First-principles data

We ran DD-PBE0 on HSE06 geometries on the Nb-F pair (Nb_Hf–F_O) in monoclinic hafnia in P2₁/c, #14 (charge -1, spin 1/2, on the O site with 3 Hf at a mean 2.08 Å, about C1 symmetry, nucleus: Hf with 6 O at 2.04 to 2.20 Å and 1 F at 2.22 Å, 3.58 Å from the atom with the most spin) (remark: this charge is never the stable one) and found that its local spin population from Voronoi analysis is 0.001 electrons.

We ran HSE06 on the S-Mg pair (S_C–Mg_Si) in 4H-silicon carbide in P6₃mc, #186 (4H polytype, charge +1, spin 1/2, on the quasi-cubic site of C and the quasi-cubic site of Si, about C1 symmetry, nucleus: Si with 4 C at 1.85 to 1.89 Å, 1.85 Å from the atom with the most spin) and found that its local spin population from Voronoi analysis is 0.003 electrons, its net s-electron spin within the atom's projector augmented-wave sphere is -0.003 electrons, its p contribution to the site's PAW-sphere spin magnetisation is -0.004 electrons and its d-orbital spin population in the atom's PAW sphere is 0.010 electrons.